{"compound": "Au3Cu5Sn8", "space_group": "#164", "system": "neutral Cu antisite on the Au site (site 1 of 2), 48-atom cell, from the pure elements", "method": "optB86b-vdW", "remark": "doubtful: it includes the strain energy of another functional's geometry", "E_form [eV]": 0.40}
{"compound": "ScMoO4F", "space_group": "#12", "method": "r2SCAN+D3(BJ)", "remark": "doubtful: it relaxed to a cell whose proportions differ from the given one's by over 8%", "V/N [Å3/atom]": 16.1}
{"compound": "Pt5Se6Te4", "space_group": "#2", "system": "P substituting for Se (site 2 of 3), 1 in 12", "method": "rVV10", "unit-cell parameter a [Å]": 3.945, "lattice parameter b [Å]": 6.620, "c-axis lattice parameter [Å]": 14.54, "avg. dopant–NN distance (3 neighbors) [Å]": 2.448, "per-atom volume change ΔV/V0 [%]": -0.770}
{"compound": "K2Ti2O5", "space_group": "#12", "system": "P substituting for O (next to 1 Ti), 1 in 20", "method": "r2SCAN+D3(BJ)", "remark": "doubtful: it includes the strain energy of another functional's geometry", "substitutional energy [eV]": 5.93}